crystal, space group, case, method, result, observed
ScInTe2, R-3m, -, r2SCAN, mass per unit volume 5.59 g cm⁻³; decomposition energy ΔE_d (compound minus competing phases) 25 meV/atom; atomization energy per atom 3.74 eV/atom; total density of states (TDOS) at E_F 0.10 per eV per atom, -
Ta₃PtGe₂C, "Fd3̄m, #227", -, r2SCAN, mass per unit volume 14.61 g cm⁻³; decomposition energy ΔE_d (compound minus competing phases) 97 meV/atom; atomization energy per atom 6.87 eV/atom; total density of states (TDOS) at E_F 0.37 per eV per atom, -
MgAl₂ZrN₄, "R3̄m, #166", -, r2SCAN, mass per unit volume 4.19 g cm⁻³; decomposition energy ΔE_d (compound minus competing phases) 187 meV/atom; atomization energy per atom 5.65 eV/atom, -
Cr₅B₄, "P4₂/mmc, #131", -, PBEsol, mass per unit volume 6.58 g cm⁻³; decomposition energy ΔE_d (compound minus competing phases) 41 meV/atom; total density of states (TDOS) at E_F 0.61 per eV per atom, -
Na₄Pb₂Si₃O₁₂, "R3̄c, #167", -, r2SCAN, mass per unit volume 4.74 g cm⁻³; decomposition energy ΔE_d (compound minus competing phases) 30 meV/atom; atomization energy per atom 4.89 eV/atom, -
K₂InCr₂HfS₈, "C2/m, #12", -, r2SCAN, mass per unit volume 3.53 g cm⁻³; decomposition energy ΔE_d (compound minus competing phases) 67 meV/atom; atomization energy per atom 4.17 eV/atom; total density of states (TDOS) at E_F 0.43 per eV per atom, -
CaAg₉Au₁₇, "Imm2, #44", -, r2SCAN, mass per unit volume 15.13 g cm⁻³; decomposition energy ΔE_d (compound minus competing phases) 44 meV/atom; atomization energy per atom 3.30 eV/atom; total density of states (TDOS) at E_F 0.26 per eV per atom, -
Pd₁₂Cu₃Ge₄, "I4̄3d, #220", -, r2SCAN, mass per unit volume 10.64 g cm⁻³; decomposition energy ΔE_d (compound minus competing phases) 99 meV/atom; atomization energy per atom 4.31 eV/atom; total density of states (TDOS) at E_F 0.36 per eV per atom, -
Cd₃ZnTe₄, "I4̄2m, #121", -, r²SCAN+rVV10, mass per unit volume 5.73 g cm⁻³; decomposition energy ΔE_d (compound minus competing phases) 4 meV/atom; atomization energy per atom 2.46 eV/atom, -
Rb₂AgFeF₆, "Fm3̄m, #225", -, r²SCAN+U, mass per unit volume 4.58 g cm⁻³; decomposition energy ΔE_d (compound minus competing phases) -13 meV/atom, -
Pd₇S₂, "P4̄m2, #115", non-spin-polarized, r2SCAN, mass per unit volume 9.08 g cm⁻³; atomization energy per atom 3.98 eV/atom; total density of states (TDOS) at E_F 0.901 per eV per atom, -
KSrBi(BO₃)₂, "P2₁/m, #11", -, r²SCAN+rVV10, mass per unit volume 5.02 g cm⁻³; decomposition energy ΔE_d (compound minus competing phases) 35 meV/atom; atomization energy per atom 5.61 eV/atom, -
Ruddlesden–Popper Rb₂La₂Ti₃O₁₀, -, -, r²SCAN+U+rVV10, mass per unit volume 5.44 g cm⁻³, -
ThGeO₄ (thorium germanate), "I4₁/a, #88", -, r2SCAN, mass per unit volume 7.99 g cm⁻³; decomposition energy ΔE_d (compound minus competing phases) -8 meV/atom; atomization energy per atom 6.55 eV/atom, "density 8.05 g/cm³ (scheelite (α), X-ray density)"
Ba₄Sr₂C₉, "C2/m, #12", -, r²SCAN+rVV10, mass per unit volume 4.80 g cm⁻³; decomposition energy ΔE_d (compound minus competing phases) 13 meV/atom; atomization energy per atom 5.63 eV/atom, -
BaSrTiO₄, "P2₁2₁2₁, #19", non-spin-polarized, r2SCAN, mass per unit volume 4.94 g cm⁻³; atomization energy per atom 6.15 eV/atom, -
RuNbO₄, "Pbcn, #60", -, r2SCAN, mass per unit volume 6.49 g cm⁻³; atomization energy per atom 6.10 eV/atom, -
Ti₄Ag₂Au₃C₃, "P6₃/mmc, #194", -, r2SCAN, mass per unit volume 10.22 g cm⁻³; decomposition energy ΔE_d (compound minus competing phases) 9 meV/atom; atomization energy per atom 5.40 eV/atom; total density of states (TDOS) at E_F 0.31 per eV per atom, -
OsSbS, P21/c, -, r²SCAN+rVV10, mass per unit volume 10.30 g cm⁻³; decomposition energy ΔE_d (compound minus competing phases) -51 meV/atom; atomization energy per atom 5.17 eV/atom, "density 10.35 g/cm³ (arsenopyrite type, 298 K, X-ray density)"
BeAu₂O₄, "P4/nmm, #129", -, r²SCAN+rVV10, mass per unit volume 9.18 g cm⁻³; decomposition energy ΔE_d (compound minus competing phases) -12 meV/atom; atomization energy per atom 4.27 eV/atom, -
Sb(SeO₃)F₃, "P3̄, #147", -, vdW-DF-cx, mass per unit volume 4.28 g cm⁻³; decomposition energy ΔE_d (compound minus competing phases) 67 meV/atom, -
Ir3Pt2Sn4Bi2, P-3m1, -, r2SCAN, mass per unit volume 12.96 g cm⁻³; decomposition energy ΔE_d (compound minus competing phases) 32 meV/atom; atomization energy per atom 4.85 eV/atom; total density of states (TDOS) at E_F 0.34 per eV per atom, -
Ca3PbSnAs2Se2, R-3m, -, r²SCAN+rVV10, mass per unit volume 5.16 g cm⁻³; atomization energy per atom 4.13 eV/atom, -
Ti3Au2C2, P63mc, -, r2SCAN, mass per unit volume 9.91 g cm⁻³; decomposition energy ΔE_d (compound minus competing phases) -4 meV/atom; atomization energy per atom 5.94 eV/atom; total density of states (TDOS) at E_F 0.49 per eV per atom, -